DFT results

Crystal; Symmetry; Theory; Result
Ta3TeI4Br3; #156; r2SCAN+rVV10; calculated minimum vertical band gap in the presence of SOC 0.86 eV
Hf4AuAlN2; #187; r2SCAN; "reflection dip wavelength λ_dip 540 nm; reflectance at the local minimum of the reflection spectrum 48 %"